DFT results

Within SOGGA, a Cl atom occupying a S lattice site (next to 4 Ag and 2 Y) in AgYCaS3 (C2/m) (substitution level 1/18) is found to have a substitution energy of 0.29 eV.
Within r2SCAN+SOC, a Nb atom occupying a Sc lattice site (next to 12 Al, 1 La and 3 Sc) in Al8Sc3La (P3m1) (substitution level 1/9) (remark: doubtful: it includes the strain energy of another functional's geometry) is found to have a substitution energy of 0.74 eV.
An As atom occupying a S lattice site (next to 1 Mg and 3 Ti) in Ti3ScMg2S8 (R-3m) (substitution level 1/16) was studied in HSE06 hybrid DFT (remark: doubtful: it includes the strain energy of another functional's geometry), where its substitution energy equals 1.50 eV.
A Ga atom occupying a B lattice site (9-fold site) in MoV2B4 (Immm) (substitution level 1/20) was studied in SG4 (remark: doubtful: it includes the strain energy of another functional's geometry), where its substitution energy equals 3.27 eV.
Within DFT (PBEsol), a Si atom occupying a Sb lattice site (site 1 of 4) in ordered In0.75Al0.25As0.5Sb0.5 (Cm) (substitution level 1/8) is found to have a substitution energy of 0.96 eV.
Within DFT (PBEsol), an As atom occupying a Si lattice site (3-fold site) in Ni2Hf3Si4 (C2/m) (substitution level 1/12) is found to have a substitution energy of 0.82 eV.
Within PET-OMat-S (machine-learned potential), a Sn atom occupying an In lattice site in InCo3Y3 (Cmcm) (substitution level 1/6) is found to have a substitution energy of -0.54 eV.
A Sb atom occupying a P lattice site (site 3 of 3) in In7NP6 (Cm) (substitution level 1/12) was studied in r2SCAN+rVV10, where its substitution energy equals 0.71 eV.
Within TPSS, a Sb atom occupying a Sn lattice site in SnPtRuSc (I-4m2) (substitution level 1/8) (remark: doubtful: it includes the strain energy of another functional's geometry) is found to have a substitution energy of 0.37 eV.
A Pd atom occupying an Ag lattice site in In6AgBa (P4/mmm) (substitution level 1/4) was studied in HSE06 hybrid DFT (remark: doubtful), where its substitution energy equals -1.30 eV.
A Br atom occupying a S lattice site (site 2 of 2) in Cu2MgSiS3Se (Cm) (substitution level 1/12) was studied in r2SCAN+rVV10, where its substitution energy equals 1.73 eV.
A Sn atom occupying a Si lattice site in CrB-type zirconium monosilicide (substitution level 1/12) was studied in r2SCAN meta-GGA, where its substitution energy equals 1.58 eV.
An In atom occupying an Al lattice site (next to 4 Al and 8 Ta) in Al3Ta5 (Cmmm) (substitution level 1/12) was studied in DFT-LDA (remark: doubtful: it includes the strain energy of another functional's geometry), where its substitution energy equals 0.87 eV.
Ni substituting for Pt in CaLaPt4 (F-43m) (1 in 16) was studied in optB88-vdW (remark: doubtful: it includes the strain energy of another functional's geometry), where its substitution energy equals 0.81 eV.
Within r2SCAN+D3(BJ)-ATM+SOC, a Se atom occupying a Te lattice site (site 2 of 2) in In4SbTe3 (I4/mmm) (substitution level 1/12) (remark: doubtful: it includes the strain energy of another functional's geometry) is found to have a substitution energy of -0.33 eV.
Si substituting for Ga in ScZn2Ga2 (I4/mmm) (1 in 10) was studied in HSE06 hybrid DFT, where its substitution energy equals 0.25 eV.
Within r2SCAN+D3(BJ)-ATM, Cd substituting for In (site 1 of 2) in CsInBr3 (R-3) (1 in 6) is found to have a substitution energy of 0.07 eV.
A Mn atom occupying an In lattice site (3-fold site) in In3Se4 (R-3m) (substitution level 1/12) was studied in MACE-MPA-0 (machine-learned potential) (remark: doubtful: it includes the strain energy of another functional's geometry), where its substitution energy equals 0.38 eV.
Within DFT (PBEsol), Pt substituting for Ni in Ni2Si3 (P63/mmc) (1 in 12) is found to have a substitution energy of -0.14 eV.
Li substituting for Ti (site 2 of 2) in gamma-Ti3O5 (C2/c) (1 in 12) was studied in DFT-LDA (remark: doubtful: it includes the strain energy of another functional's geometry), where its substitution energy equals 0.39 eV.
Within DFT (PBEsol), a Tl atom occupying a Sn lattice site in SnCd3Se4 (I-42m) (substitution level 1/4) is found to have a substitution energy of 0.03 eV.
A Ge atom occupying a Ga lattice site (site 1 of 3) in Ga5Ca3 (P21/m) (substitution level 1/20) was studied in N12 (remark: doubtful: it includes the strain energy of another functional's geometry), where its substitution energy equals -0.21 eV.
Hf substituting for Pd in L12 PdCu3 (Pm-3m) (1 in 8) was studied in HSE06 hybrid DFT, where its substitution energy equals 0.96 eV.
A Bi atom occupying a Ru lattice site in Ru2ZrBa3O9 (P63/mmc) (substitution level 1/4) was studied in DFT (PBEsol), where its substitution energy equals 1.33 eV.
Within DFT (PBEsol), a La atom occupying an Y lattice site in YBaF5 (C2/c) (substitution level 1/4) is found to have a substitution energy of 0.30 eV.
Within HSE06 hybrid DFT, P substituting for Se (site 1 of 3) in Sc4SSe5 (C2/m) (1 in 15) is found to have a substitution energy of 2.15 eV.
Within SOGGA, an I atom occupying a Te lattice site (5-fold site) in Sc4Te4Se (C2/m) (substitution level 1/12) (remark: doubtful: it includes the strain energy of another functional's geometry) is found to have a substitution energy of 0.24 eV.
Within HSE06 hybrid DFT, an In atom occupying an Au lattice site in Sn4AuNi2 (R-3m) (substitution level 1/4) (remark: doubtful) is found to have a substitution energy of 0.54 eV.
A Pb atom occupying an In lattice site in In2Hf4BN (P-3m1) (substitution level 1/8) was studied in r2SCAN meta-GGA, where its substitution energy equals 0.17 eV.
A Cl atom occupying a Se lattice site in PdY2Se (R-3m) (substitution level 1/7) was studied in DFT (PBEsol), where its substitution energy equals 0.42 eV.
Within r2SCAN meta-GGA, Al substituting for In in Sr2Au4InSn3 (P-4m2) (1 in 4) is found to have a substitution energy of -0.09 eV.
Within DFT (PBEsol), Ti substituting for Sc in Heusler ScPd2Sn (Fm-3m) (1 in 8) is found to have a substitution energy of 0.99 eV.